Simulation summary

CoPd5Cu6Sn4 (Fmmm)
functional: DFT (PBEsol)
density: 10.36 g/cm³
mean distance to the nearest neighbour: 2.699 Å
lattice constant a: 7.684 Å
lattice constant b: 7.801 Å
lattice constant c: 15.47 Å
mean distance from Co to its 12 nearest neighbours: 2.733 Å